Computed values

formula	space group	functional	result
Sr2Cr3As2O2	I4/mmm	r²SCAN	field gradient Vzz (Sr) -0.89 ×10²¹ V/m²; field gradient's asymmetry (Sr) 0.13; quadrupole coupling size (Sr) 6.58 MHz; highest NQR line (Sr) 1.09 MHz; field gradient Vzz (As) 3.76 ×10²¹ V/m²; field gradient's asymmetry (As) 0.07
W3MoS8	P-6m2	r²SCAN+rVV10 shifted to the HSE06 gap	computed onset above band gap 0.83 eV; onset of direct absorption at 10 per μm 2.33 eV; direct absorption at 589 nm 0.32 per μm; efficiency of an ideal solar cell 0.5 μm thick by direct absorption 11.6 %